Simulation summary

Q: What does r²SCAN give for MnSn2Te4 [C2/m]?
A: The DOS near E_F (about ±0.2 eV) is 0.340 states/eV per atom, the spin polarisation near the Fermi level is 6.75 % and the maximum local spin moment is 3.959 μB.

Q: What does MS1 give for Nb8TaAl3Mo4 [Pm-3m] (remark: doubtful: it includes the strain energy of another functional's geometry)?
A: The alloy formation enthalpy from the Fm-3m parent compounds Nb2AlMo and Nb2TaMo is -30.93 meV atom⁻¹.